With r2SCAN, we obtain for rock-salt ScN (Fm-3m) a calculated band gap of 0.33 eV. As measured, it has a band gap of 0.9 eV.
With PET-OMat-S (machine-learned potential), we obtain for ordered ZnSe0.5Te0.5 (C2/m) (remark: doubtful: it includes the strain energy of another functional's geometry) an energy of formation of -0.27 eV/atom.
With MACE-MPA-0 (machine-learned potential), we obtain for CsGeCl3 (R3m) a shear modulus (Hill average) of 6.06 GPa, a Young's modulus (Hill average) of 14.99 GPa, an elastic constant C11 of 17.80 GPa, an elastic constant C12 of 5.04 GPa, an elastic constant C13 of 6.52 GPa and an elastic constant C33 of 13.77 GPa.
Calculations on gallium aluminum oxide (GaAlO3) (R3c) (+0.8% uniaxial strain along [0001]) with PBEsol yield a mean transverse strain of -0.163 %.
Calculations on NbWMo3 (Fmm2) (+2% biaxial strain in the (001) plane) with PBEsol yield a density of states within about 0.2 eV of the Fermi level of 0.519 states/eV per atom and a mean in-plane stress, positive in tension of 7.762 GPa.
With LDA, we obtain for ordered In0.5Al0.5Sb (Cm) (+2% uniaxial strain along [010]) a density of states within about 0.4 eV of the Fermi level of 0.530 states/eV per atom.
Calculations on NaSbMn2O6 (P4mm) with PBE+U yield a volume of 11.8 Å³/atom.
Calculations on ordered Mo0.5W0.5S2 (P-6m2) with optB88-vdW yield a calculated smallest direct gap of 1.529 eV. Experiment gives Mo0.5W0.5S2 (alloy, P63/mmc) a smallest direct gap of 1.86 eV (300 K, A exciton transition energy, exciton binding not added).